DFT results

Within DD-PBE0 on HSE06 geometries, the complex formed by a N atom occupying a C lattice site and a F atom occupying a C lattice site in 4H-SiC (4H polytype, charge +1, spin 1/2, on the hexagonal site of C and the quasi-cubic site of C, about C1 symmetry, nucleus: Si with 3 C at 1.86 to 1.90 Å, with the most spin) (remark: this charge is never the stable one) is found to have a Voronoi spin population of the atom of 0.373 electrons. The complex formed by F in an interstitial position and F in an interstitial position in quartz (SiO2) in P3_221, #154 (charge -1, spin 1/2, about C1 symmetry, nucleus: O with 2 Si at 1.66 to 1.85 Å, with the most spin) was studied in r2SCAN on HSE06 geometries (remark: this charge is never the stable one; HSE06, which gave the structure, may spread the hole too far), where its Voronoi spin population of the atom equals 0.520 electrons. Within PBEsol on HSE06 geometries, a substitutional Y atom in Si-I (charge 0, spin 1/2, about C1 symmetry, nucleus: Si with 4 Si at 2.35 to 2.36 Å, 5.33 Å from the atom with the most spin) (remark: sensitive to the k-mesh) is found to have a Voronoi spin population of the atom of 0.015 electrons. Within DD-PBE0 on HSE06 geometries, Co in an interstitial position in m-HfO2 (charge +3, spin 1, about Ci symmetry, nucleus: Hf with 7 O at 2.02 to 2.22 Å and 1 Co at 2.59 Å, 2.59 Å from the atom with the most spin, mean of 2 alike) is found to have a Voronoi spin population of the atom of -0.001 electrons. The O vacancy in sinoite (Si2N2O) (charge +1, spin 1/2, about Cs symmetry, nucleus: Si with 1 O at 1.62 Å and 3 N at 1.71 to 1.75 Å, 3.0 Å from the atom with the most spin, mean of 2 alike) was studied in HSE (remark: this charge is never the stable one), where its Voronoi spin population of the atom equals 0.004 electrons, its net s-electron spin within the atom's projector augmented-wave sphere equals 0.001 electrons, its p contribution to the site's PAW-sphere spin magnetisation equals 0.002 electrons and its d contribution to the site's PAW-sphere spin magnetisation equals 0.001 electrons. Within r2SCAN on HSE06 geometries, a Hf atom occupying a Si lattice site in β-Si3N4 (charge -1, spin 1/2, about Cs symmetry, nucleus: Hf with 5 N at 2.00 to 2.72 Å, part of the defect and with the most spin) is found to have a Voronoi spin population of the atom of 0.367 electrons. Within PBEsol on HSE06 geometries, interstitial H in HfZrO4 in Pc (polar orthorhombic phase, Hf and Zr in alternate (001) planes, charge 0, spin 1/2, about C1 symmetry, nucleus: Zr with 7 O at 2.10 to 2.29 Å and 1 H at 2.56 Å, with the most spin) (remark: this charge is never the stable one) is found to have a Voronoi spin population of the atom of 0.275 electrons. Within HSE, a F atom occupying an O lattice site in baddeleyite (ZrO2) (charge 0, spin 1/2, on the O site with 3 Zr at a mean 2.09 Å, about C1 symmetry, nucleus: Zr with 7 O at 2.08 to 2.27 Å, 3.25 Å from the atom with the most spin) is found to have a Voronoi spin population of the atom of 0.156 electrons, a net s-electron spin within the atom's projector augmented-wave sphere of 0.011 electrons, a p contribution to the site's PAW-sphere spin magnetisation of 0.001 electrons, a d contribution to the site's PAW-sphere spin magnetisation of 0.109 electrons and a f component of the site's PAW-sphere spin magnetisation of 0.001 electrons. The divacancy in diamond-cubic Ge in Fd-3m, #227 (at the measured lattice, charge -3, spin 1/2, about C1 symmetry, nucleus: Ge with 3 Ge at 2.49 to 2.52 Å, with the most spin) was studied in HSE (remark: probably depends on the cell's size; sensitive to the k-mesh), where its Voronoi spin population of the atom equals 0.201 electrons, its net s-electron spin within the atom's projector augmented-wave sphere equals 0.060 electrons and its p contribution to the site's PAW-sphere spin magnetisation equals 0.073 electrons. The complex formed by the Zn vacancy and a Sn atom occupying a Ga lattice site in InGaZnO4 in P2/m, #10 (Ga and Zn ordered in rows, charge 0, spin 1/2, about C1 symmetry, nucleus: O with 1 Zn at 2.01 Å and 3 In at 2.14 to 2.18 Å, 2.72 Å from the atom with the most spin) was studied in r2SCAN on HSE06 geometries (remark: this charge is never the stable one), where its Voronoi spin population of the atom equals 0.070 electrons. Within r2SCAN on HSE06 geometries, an O self-interstitial in hexagonal La2O3 (charge +1, spin 1/2, about Ci symmetry, nucleus: O with 1 O at 1.32 Å and 3 La at 2.55 to 2.60 Å, part of the defect and with the most spin, mean of 2 alike) (remark: this charge is never the stable one) is found to have a Voronoi spin population of the atom of 0.371 electrons. Within PBEsol on HSE06 geometries, As on Ga's site in zinc-blende GaAs in F-43m (charge +1, spin 1/2, about Td symmetry, nucleus: Ga with 4 As at 2.45 to 2.46 Å, 6.13 Å from the atom with the most spin, mean of 12 alike) is found to have a Voronoi spin population of the atom of 0.005 electrons. A N atom occupying an O lattice site in cassiterite (SnO2) (charge +1, spin 1, about Cs symmetry, nucleus: Sn with 5 O at 1.97 to 2.07 Å and 1 N at 2.14 Å, 2.14 Å from the atom with the most spin) was studied in DD-PBE0 on HSE06 geometries (remark: this charge is never the stable one), where its Voronoi spin population of the atom equals -0.009 electrons. The complex formed by F in an interstitial position and the Ge vacancy in zincblende SiGe (an ordered alloy, charge -1, spin 1, about Cs symmetry, nucleus: Si with 4 Ge at 2.40 to 2.42 Å, 2.42 Å from the atom with the most spin, mean of 2 alike, the higher in isotropic coupling's size of 2 such) was studied in HSE, where its Voronoi spin population of the atom equals 0.053 electrons, its net s-electron spin within the atom's projector augmented-wave sphere equals 0.003 electrons, its p contribution to the site's PAW-sphere spin magnetisation equals 0.014 electrons and its d contribution to the site's PAW-sphere spin magnetisation equals 0.002 electrons. A vacancy of C next to a vacancy of C in C in Fd-3m (charge +1, spin 1/2, about Cs symmetry, nucleus: C with 3 C at 1.49 to 1.51 Å, 2.64 Å from the atom with the most spin) was studied in r2SCAN on HSE06 geometries (remark: may be spin-contaminated), where its Voronoi spin population of the atom equals -0.344 electrons. Within DD-PBE0 on HSE06 geometries, an Al atom occupying a Si lattice site in HfSiO4 in I4_1/amd, #141 (charge 0, spin 1/2, about Cs symmetry, nucleus: Al with 4 O at 1.70 to 1.82 Å, part of the defect, 1.82 Å from the atom with the most spin) (remark: a lower, rearranged state exists) is found to have a Voronoi spin population of the atom of -0.005 electrons.